According to DFT (PBEsol), the neutral V(Cu) defect (next to 2 Cu and 6 Sn) in AuCu6Sn5 (No. 6) (24-atom cell) has a density of states within about 0.4 eV of the Fermi energy of 0.376 states/eV per atom.

At the DFT (PBEsol) level, RbAmCO5 (No. 194) (remark: doubtful) shows a density of states within about 0.4 eV of the Fermi energy of 0.438 states/eV per atom and a spin polarization near the Fermi level of 100 %.